{"formula": "trigonal Cd3MgSe2Te2", "sg": "P3m1, No. 156", "xc": "DFT-PBEsol", "remark": "without LO-TO splitting", "highest-frequency Γ mode without LO–TO splitting [1/cm]": 270}
{"formula": "tetragonal RuRh2Pt", "sg": "I-4m2, No. 119", "xc": "DFT-r2SCAN", "remark": "without LO-TO splitting", "highest-frequency Γ mode without LO–TO splitting [1/cm]": 215}
{"formula": "trigonal AuPbBi", "sg": "P3m1, No. 156", "case": "fixed AuSnBi cell", "xc": "DFT-HSE06", "remark": "without LO-TO splitting", "highest-frequency Γ mode without LO–TO splitting [1/cm]": 126}
{"formula": "Pd3Au", "sg": "I4/mmm", "case": "at 8 GPa", "xc": "DFT-PBEsol", "remark": "without LO-TO splitting", "highest-frequency Γ mode without LO–TO splitting [1/cm]": 231}
{"formula": "Zr4RuCu", "sg": "Cmmm", "case": "+1% biaxial strain in the (100) plane", "xc": "DFT-HSE06", "remark": "without LO-TO splitting", "highest-frequency Γ mode without LO–TO splitting [1/cm]": 230}
{"formula": "cubic ZrTiZn4", "sg": "F-43m, No. 216", "case": "+1.5% biaxial strain parallel to (001)", "xc": "DFT-r2SCAN", "remark": "without LO-TO splitting", "highest-frequency Γ mode without LO–TO splitting [1/cm]": 281}
{"formula": "cubic Zn3CdSn8", "sg": "Pm-3m, No. 221", "xc": "DFT (LDA)", "remark": "doubtful: differences from other cells or methods may come from unequal k-meshes, smearings or other settings; without LO-TO splitting", "highest-frequency Γ mode without LO–TO splitting [1/cm]": 147}
{"formula": "tetragonal ZnInAl", "sg": "P4/nmm, No. 129", "xc": "DFT-HSE06", "remark": "without LO-TO splitting", "highest-frequency Γ mode without LO–TO splitting [1/cm]": 250}